First-principles data

Task: estimate the SCAN result for trigonal ordered InSe₀.₇₅S₀.₂₅ (P3m1) (ordered P3m1 structure with 0% unlike-atom pairs) (remark: doubtful: it includes the strain energy of another functional's geometry).
Answer: E_f -0.6 eV per atom

Q: What does r2SCAN+D3(BJ) give for monoclinic ZnTeCl (P2₁/m)?
A: The E_f is -0.7 eV per atom.

Q: What does SCAN give for monoclinic ordered NiGe₀.₂₅Si₀.₇₅ (Pm) (remark: doubtful: it includes the strain energy of another functional's geometry)?
A: The E_f is -0.4 eV per atom.

Q: What does PBE+U give for orthorhombic Li₂MgCrF₇ (Ima2)?
A: The E_f is -3.3 eV per atom.

Q: What does MACE-MPA-0 (machine-learned potential) give for TiSiC2 (P3m1) (P3m1 order with 38% unlike pairs)?
A: The E_f is -0.1 eV per atom.

Task: estimate the DFT-PBEsol result for monoclinic ordered Sc₀.₂₅Al₀.₇₅N (Pm).
Answer: E_f -1.7 eV per atom

Task: estimate the r2SCAN+rVV10 result for monoclinic HfPtS₄ (P2/m).
Answer: E_f -1.1 eV per atom

Q: What does DFT-PBEsol give for orthorhombic ordered Mn₂Ga₀.₅Al₀.₅B₂ (Cmmm)?
A: The E_f is -0.4 eV per atom.

Q: What does PET-OMAD-S (machine-learned potential) give for InGaBP3 (P3m1)?
A: The E_f is 0.0 eV per atom.

Q: What does PET-MAD-S 1.6 (machine-learned potential) give for tetragonal ordered Ga₀.₈Al₀.₂Sb (I4̄)?
A: The E_f is -0.2 eV per atom.

Q: What does rev-vdW-DF2 give for InB5N3P3 (P-6m2)?
A: The E_f is 0.5 eV per atom.

Experimentally, WSi2 (MoSi2-type, C11b, I4/mmm) has a formation enthalpy of -92 kJ/mol, or -0.318 eV/atom (298 K).
Q: What does DFT-PBEsol give for WSi2 (Fm-3m) (remark: doubtful: it includes the strain energy of another functional's geometry)?
A: The E_f is 0.5 eV per atom.

Q: What does DFT (LDA) give for tetragonal RbAsTe₂ (P4/mbm) (remark: doubtful: it includes the strain energy of another functional's geometry)?
A: The E_f is -0.2 eV per atom.

Q: What does MS2 give for trigonal SnSi₅ (P3m1)?
A: The E_f is 0.1 eV per atom.

Task: estimate the DFT-PBEsol result for hexagonal ScCuSi (P6̄2m) (remark: doubtful: it includes the strain energy of another functional's geometry).
Answer: E_f -0.7 eV per atom

Task: estimate the RPBE result for Pb3GeSi6 (R3m) (remark: doubtful: it includes the strain energy of another functional's geometry).
Answer: E_f 0.4 eV per atom